DFT results

At the detailed balance with unit sticking on rev-vdW-DF2 level, adsorbed H$_2$O on Mo(110) (remark: this method missed its lab check on binding energies) shows a desorption rate constant at 200 °C, log10(k/s⁻¹) of 8.4, a desorption rate constant at 300 °C, log10(k/s⁻¹) of 9.4 and a desorption rate constant at 400 °C, log10(k/s⁻¹) of 10.2.

At the detailed balance with unit sticking on RPBE//rev-vdW-DF2 level, CH3NH2 adsorbed on Si-terminated ZrSi2(021) (axes c < a < b) (remark: the same calculation in rev-vdW-DF2 missed its lab check on binding energies) shows a desorption rate constant at 200 °C, log10(k/s⁻¹) of 12.9, a desorption rate constant at 300 °C, log10(k/s⁻¹) of 13.5 and a desorption rate constant at 400 °C, log10(k/s⁻¹) of 13.9.

At the detailed balance with unit sticking on r²SCAN+rVV10//rev-vdW-DF2 level, SiBrCl$_3$ adsorbed on the Si-terminated TiSi(210) surface (b < c < a) (remark: the same calculation in rev-vdW-DF2 missed its lab check on binding energies) shows a desorption rate constant at 200 °C, log10(k/s⁻¹) of 10.0, a desorption rate constant at 300 °C, log10(k/s⁻¹) of 11.0 and a desorption rate constant at 400 °C, log10(k/s⁻¹) of 11.8.

At the detailed balance with unit sticking on optB88-vdW//rev-vdW-DF2 level, adsorbed RhCl(CO)$_2$ on Rh(111) (remark: the same calculation in rev-vdW-DF2 missed its lab check on binding energies) shows a desorption rate constant at 200 °C, log10(k/s⁻¹) of -18.9, a desorption rate constant at 300 °C, log10(k/s⁻¹) of -12.4 and a desorption rate constant at 400 °C, log10(k/s⁻¹) of -8.0.

According to detailed balance with unit sticking on optB88-vdW//rev-vdW-DF2, SiH$_2$Br$_2$ adsorbed on Si-terminated t-WSi$_2$(112) (remark: the same calculation in rev-vdW-DF2 missed its lab check on binding energies) has a desorption rate constant at 200 °C, log10(k/s⁻¹) of 11.2, a desorption rate constant at 300 °C, log10(k/s⁻¹) of 12.0 and a desorption rate constant at 400 °C, log10(k/s⁻¹) of 12.5.

According to detailed balance with unit sticking on r²SCAN+rVV10//rev-vdW-DF2, adsorbed HI on Si-terminated Mo$_3$Si(110) (remark: the same calculation in rev-vdW-DF2 missed its lab check on binding energies; some starts fell apart, so it may be short-lived) has a desorption rate constant at 200 °C, log10(k/s⁻¹) of 9.4, a desorption rate constant at 300 °C, log10(k/s⁻¹) of 10.3 and a desorption rate constant at 400 °C, log10(k/s⁻¹) of 10.9.

According to detailed balance with unit sticking on r²SCAN+rVV10//rev-vdW-DF2, Al(CH3CH(CH2)CH3)2(dmap) adsorbed on Al-terminated θ-CuAl2(001) (dmap: 1-dimethylamino-2-propoxide) (remark: the same calculation in rev-vdW-DF2 missed its lab check on binding energies) has a desorption rate constant at 200 °C, log10(k/s⁻¹) of 1.3, a desorption rate constant at 300 °C, log10(k/s⁻¹) of 4.4 and a desorption rate constant at 400 °C, log10(k/s⁻¹) of 6.5.

At the detailed balance with unit sticking on r²SCAN+rVV10//rev-vdW-DF2 level, Si2H6 adsorbed on Sc/Si-terminated ScSi(010) (axes c < a < b) (remark: the same calculation in rev-vdW-DF2 missed its lab check on binding energies) shows a desorption rate constant at 200 °C, log10(k/s⁻¹) of -3.2, a desorption rate constant at 300 °C, log10(k/s⁻¹) of 0.4 and a desorption rate constant at 400 °C, log10(k/s⁻¹) of 2.9.

According to detailed balance with unit sticking on r²SCAN+rVV10//rev-vdW-DF2, H$_2$O on Ni-terminated delta-Ni$_2$Si(100) (axes b < a < c) (remark: the same calculation in rev-vdW-DF2 missed its lab check on binding energies) has a desorption rate constant at 200 °C, log10(k/s⁻¹) of 6.9, a desorption rate constant at 300 °C, log10(k/s⁻¹) of 8.2 and a desorption rate constant at 400 °C, log10(k/s⁻¹) of 9.1.

According to detailed balance with unit sticking on rev-vdW-DF2, adsorbed BHBr$_2$ on W(110) (remark: this method missed its lab check on binding energies; some starts fell apart, so it may be short-lived) has a desorption rate constant at 200 °C, log10(k/s⁻¹) of -12.4, a desorption rate constant at 300 °C, log10(k/s⁻¹) of -7.3 and a desorption rate constant at 400 °C, log10(k/s⁻¹) of -3.7.

According to detailed balance with unit sticking on rev-vdW-DF2, MoOCl$_2$ adsorbed on Si-terminated t-MoSi$_2$(112) (remark: this method missed its lab check on binding energies; some starts fell apart, so it may be short-lived) has a desorption rate constant at 200 °C, log10(k/s⁻¹) of -23.7, a desorption rate constant at 300 °C, log10(k/s⁻¹) of -16.3 and a desorption rate constant at 400 °C, log10(k/s⁻¹) of -11.1.

According to detailed balance with unit sticking on rev-vdW-DF2, NbBr3 adsorbed on Si-terminated NbSi2(10-12) (remark: this method missed its lab check on binding energies; the surface itself rearranges) has a desorption rate constant at 200 °C, log10(k/s⁻¹) of -29.3, a desorption rate constant at 300 °C, log10(k/s⁻¹) of -20.9 and a desorption rate constant at 400 °C, log10(k/s⁻¹) of -15.1.

According to detailed balance with unit sticking on RPBE//rev-vdW-DF2, AlH$_2$(Me-amd) on Al/Rh-terminated RhAl(110) (Me-amd: N,N'-dimethylacetamidinate) (remark: the same calculation in rev-vdW-DF2 missed its lab check on binding energies) has a desorption rate constant at 200 °C, log10(k/s⁻¹) of -8.8, a desorption rate constant at 300 °C, log10(k/s⁻¹) of -4.3 and a desorption rate constant at 400 °C, log10(k/s⁻¹) of -1.1.

According to detailed balance with unit sticking on RPBE//rev-vdW-DF2, HCHO/β-Mo$_2$N(001) (mixed Mo/N termination) (remark: the same calculation in rev-vdW-DF2 missed its lab check on binding energies) has a desorption rate constant at 200 °C, log10(k/s⁻¹) of 3.3, a desorption rate constant at 300 °C, log10(k/s⁻¹) of 5.8 and a desorption rate constant at 400 °C, log10(k/s⁻¹) of 7.4.

At the detailed balance with unit sticking on rev-vdW-DF2 level, H2O adsorbed on Si-terminated C49-TiSi2(021) (axes a < c < b) (remark: this method missed its lab check on binding energies) shows a desorption rate constant at 200 °C, log10(k/s⁻¹) of 11.6, a desorption rate constant at 300 °C, log10(k/s⁻¹) of 12.1 and a desorption rate constant at 400 °C, log10(k/s⁻¹) of 12.5.

According to detailed balance with unit sticking on r²SCAN+rVV10//rev-vdW-DF2, SiO* on the Si-terminated RhSi(011) surface (MnP structure type, axes b < a < c) (remark: the same calculation in rev-vdW-DF2 missed its lab check on binding energies) has a desorption rate constant at 200 °C, log10(k/s⁻¹) of -18.5, a desorption rate constant at 300 °C, log10(k/s⁻¹) of -12.4 and a desorption rate constant at 400 °C, log10(k/s⁻¹) of -8.1.

At the detailed balance with unit sticking on rev-vdW-DF2 level, adsorbed CH$_4$ on Al-terminated Al$_3$Ta(110) (remark: this method missed its lab check on binding energies) shows a desorption rate constant at 200 °C, log10(k/s⁻¹) of 11.4, a desorption rate constant at 300 °C, log10(k/s⁻¹) of 11.4 and a desorption rate constant at 400 °C, log10(k/s⁻¹) of 11.4.

At the detailed balance with unit sticking on rev-vdW-DF2 level, CH3I adsorbed on Al/Ni-terminated NiAl(110) (remark: this method missed its lab check on binding energies) shows a desorption rate constant at 200 °C, log10(k/s⁻¹) of 10.1, a desorption rate constant at 300 °C, log10(k/s⁻¹) of 10.9 and a desorption rate constant at 400 °C, log10(k/s⁻¹) of 11.4.

At the detailed balance with unit sticking on rev-vdW-DF2 level, Al(acac)(CH3)2 adsorbed on Al/Sc-terminated Al3Sc(111) (acac: acetylacetonate) (remark: this method missed its lab check on binding energies) shows a desorption rate constant at 200 °C, log10(k/s⁻¹) of 4.1, a desorption rate constant at 300 °C, log10(k/s⁻¹) of 6.9 and a desorption rate constant at 400 °C, log10(k/s⁻¹) of 8.8.

According to detailed balance with unit sticking on r²SCAN+rVV10//rev-vdW-DF2, cyclo[CH$_2$CH$_2$CH$_2$CH$_2$CH$_2$] adsorbate on the Si-terminated (111) surface of CoSi$_2$ (remark: the same calculation in rev-vdW-DF2 missed its lab check on binding energies) has a desorption rate constant at 200 °C, log10(k/s⁻¹) of 11.9, a desorption rate constant at 300 °C, log10(k/s⁻¹) of 12.5 and a desorption rate constant at 400 °C, log10(k/s⁻¹) of 12.8.

According to detailed balance with unit sticking on optB88-vdW//rev-vdW-DF2, adsorbed N$_2$H$_4$ on Ru(10-15) (remark: the same calculation in rev-vdW-DF2 missed its lab check on binding energies) has a desorption rate constant at 200 °C, log10(k/s⁻¹) of -3.6, a desorption rate constant at 300 °C, log10(k/s⁻¹) of -0.1 and a desorption rate constant at 400 °C, log10(k/s⁻¹) of 2.4.

According to detailed balance with unit sticking on RPBE//rev-vdW-DF2, O2 adsorbed on Ni(111) (remark: the same calculation in rev-vdW-DF2 missed its lab check on binding energies) has a desorption rate constant at 200 °C, log10(k/s⁻¹) of 7.3, a desorption rate constant at 300 °C, log10(k/s⁻¹) of 8.9 and a desorption rate constant at 400 °C, log10(k/s⁻¹) of 10.0.

At the detailed balance with unit sticking on rev-vdW-DF2 level, CH4 adsorbed on Pt(111) (remark: this method missed its lab check on binding energies) shows a desorption rate constant at 200 °C, log10(k/s⁻¹) of 11.4, a desorption rate constant at 300 °C, log10(k/s⁻¹) of 11.5 and a desorption rate constant at 400 °C, log10(k/s⁻¹) of 11.5.

According to detailed balance with unit sticking on r²SCAN+rVV10//rev-vdW-DF2, CH$_3$ on the Co/Si-terminated (100) surface of CoSi (remark: the same calculation in rev-vdW-DF2 missed its lab check on binding energies; the slab's lower magnetic state isn't used) has a desorption rate constant at 200 °C, log10(k/s⁻¹) of -6.4, a desorption rate constant at 300 °C, log10(k/s⁻¹) of -2.4 and a desorption rate constant at 400 °C, log10(k/s⁻¹) of 0.4.